Task: estimate the hybrid DFT (HSE06) result for a hafnium substitutional on tantalum in Mo5Ta4 (space group I4/mmm, no. 139) (1 of 12 replaced).
Answer: mean density of states in a window of roughly ±0.4 eV centred on E_F 0.574 states/eV per atom

Q: What does DFT (r2SCAN) give for ordered Cs0.5Rb0.5MgP (space group P4mm, no. 99)?
A: The theoretical energy gap is 1.9 eV.

Q: What does DFT-PBEsol give for TiV2Mn (space group Immm)?
A: The lowest optical-branch frequency at the BZ center (negative for an imaginary mode) is 194.5 cm^-1.

In the lab, NbLiO3 (R3c) shows an optical gap of 3.72 eV (single crystal, nominally pure, congruent composition (Li-deficient), optical transmission edge).
Q: What does hybrid DFT (HSE06) give for NbLiO3 (space group Pm, no. 6)?
A: The theoretical largest energy gap near the Fermi level is 3.361 eV and the theoretical E_LUMO − E_HOMO is 3.361 eV.

Task: estimate the DFT (r2SCAN) result for a scandium substitutional on yttrium in InZn2Y2 (space group P4/mbm, no. 127) (1 of 12 replaced).
Answer: lattice parameter along the a axis 7.183 Å, lattice constant c 4.344 Å, ⟨d⟩ from the doped site to its 15 NNs 3.332 Å and atomic volume change ΔΩ/Ω_0 -1.169 %

Task: estimate the HSEsol result for the (10-10) Au6MgBa2Si surface (space group R-3m, no. 166) (thickness t = 7.8 Å).
Answer: theoretical energy gap 0.0 eV

Task: estimate the rev-vdW-DF2 result for ordered NbWS2.5Se1.5 (space group Pm, no. 6).
Answer: mean density of states in a window of roughly ±0.4 eV centred on E_F 0.523 states/eV per atom

Task: estimate the HSEsol result for Sn substituting for Bi in Pd3Bi2MnO8 (space group P-1) (1 in 4).
Answer: total magnetic moment per cell 5 μB and largest atomic spin magnetic moment 2.802 μB

Q: What does DFT-PBEsol give for Bi2LuYO8 (space group C2, no. 5)?
A: The modulus of rigidity (Hill average) is 58.21 GPa, the isotropic Young's modulus in the Voigt–Reuss–Hill (VRH) scheme is 153.3 GPa, the Voigt-Reuss-Hill Poisson ratio ν_VRH is 0.317, the polycrystalline longitudinal sound velocity is 4.988 km/s, the polycrystalline shear wave velocity is 2.582 km/s and the Debye temperature derived from elastic moduli is 367.5 K.

Q: What does DFT (r2SCAN) give for a chlorine substitutional on oxygen in Sn2Ti2Sc2O (space group I4/mmm, no. 139) (1 of 5 replaced)?
A: The lattice parameter along the a axis is 4.201 Å, the lattice constant c is 15.01 Å, the ⟨d⟩ from the doped site to its 4 NNs is 2.310 Å and the atomic volume change ΔΩ/Ω_0 is 2.974 %.

Q: What does BEEF-vdW give for a freestanding sheet of ordered WS1.5Te0.5 (space group C2/m, no. 12) (thickness 1 layer)?
A: The theoretical energy gap is 1.6 eV.

Task: estimate the hybrid DFT (HSE06) result for a neutral tin vacancy in Sn2Zr3Sc (space group P-4m2, no. 115) (simulation box of 24 atoms).
Answer: mean density of states in a window of roughly ±0.4 eV centred on E_F 0.692 states/eV per atom

Task: estimate the SOGGA11-X result for a neutral vanadium vacancy in VCsI3 (space group P63/mmc, no. 194) (simulation box of 30 atoms) (remark: not the ground state).
Answer: total magnetic moment per cell 13 μB and largest atomic spin magnetic moment 2.696 μB

Task: estimate the r2SCAN+rVV10 result for Cd2RaAs2 (space group P-3m1, no. 164).
Answer: effective mass of electrons 0.05 m0

Task: estimate the r2SCAN-L result for TiWPt2Si4 (space group P4/mmm).
Answer: mean density of states in a window of roughly ±0.4 eV centred on E_F 0.480 states/eV per atom

Q: What does BEEF-vdW give for the (100) surface of CuGaAl (space group P4/nmm) (4.1 Å film)?
A: The electron work function is 4.6 eV.